Calculated properties

When a sheet of InGaS2 [P63mc] (1 layer) is calculated with r2SCAN+D3(BJ), the average distance from each atom to its closest neighbor is 2.430 Å, the thickness between the outermost atoms is 4.896 Å and the lattice parameter along the a axis is 3.713 Å.

We ran DFT-PBE on the (010) surface of BiSb [P21/m] (11.2 Å film) and found that its average distance from each atom to its closest neighbor is 2.914 Å, its distance between the top and bottom atomic planes of the slab is 8.961 Å and its shortest nearest-neighbor distance is 2.854 Å.